DFT results

orthorhombic As2 Ni1 Sr1 (Cmcm) | vdW-DF (remark: doubtful) | DOS within ~0.2 eV of EF 0.331 states/eV per atom
Y2ScAu (Imm2), (010) surface, 5.1 Å film | MS-B86bl | DOS within ~0.2 eV of EF 1.944 states/eV per atom
Co5 Ru2, film with its surfaces parallel to the (0001) planes, approximately 14 Å thick, {111} in cubic notation, with copper replacing the outermost ruthenium | PBEsol | DOS within ~0.2 eV of EF 0.995 states/eV per atom | spin polarization near the Fermi level -66.96 % | maximum atom-resolved spin moment 1.737 μB
rhombohedral Si1 Te1 (R-3m), 2D slab, 1L nanosheet | HISS | DOS within ~0.2 eV of EF 0.079 states/eV per atom
hexagonal Ge1 Ni1 Zr1(10-10) slab (P6_3mc), 7.1 Å slab | HSEsol | DOS within ~0.2 eV of EF 0.384 states/eV per atom
tetragonal Ba1 Ca4 Sr8(100) slab (I4/m), 14.8 Å slab | optB88-vdW | DOS within ~0.2 eV of EF 1.373 states/eV per atom
tetragonal Hf2 N4 Nb1 Zr1(100) slab (I-4m2), 9.0 Å slab | HSE06 | DOS within ~0.2 eV of EF 0.236 states/eV per atom
hexagonal C2 Ge1 S1 Zr4(11-20) slab (P-6m2), 8.4 Å slab | r2SCAN+D3(BJ) | DOS within ~0.2 eV of EF 0.468 states/eV per atom
alpha-Sr2CrO4(001) slab (I4/mmm), 12.6 Å slab | r2SCAN | DOS within ~0.2 eV of EF 0.453 states/eV per atom | spin polarization near the Fermi level 100 % | maximum atom-resolved spin moment 1.977 μB
TaVSi (P4/nmm), (100) surface, 5.3 Å film | r2SCAN | DOS within ~0.2 eV of EF 0.730 states/eV per atom
RuWO5 (Pmma), (100) surface, 7.7 Å film | HSE06 | DOS within ~0.2 eV of EF 0.270 states/eV per atom
tetragonal Co1 Pd1 Si1(100) slab (P4/nmm), 7.0 Å slab | r2SCAN | DOS within ~0.2 eV of EF 0.748 states/eV per atom